First-principles data

We ran PET-MAD-S 1.6 (machine-learned potential) on Ir1 Rh1 V2 (space group #65) (+3.6% shear strain between [100] and [001]) and found that its energy relative to the unstrained cell is 4.703 meV/atom and its shear stress is 3.100 GPa.
We ran r2SCAN on Ba1 Bi1 Hg1 Na1 (space group #216) (+1% biaxial strain in the (111) plane) and found that its energy relative to the unstrained cell is 0.596 meV/atom and its mean in-plane stress, positive in tension is 0.362 GPa.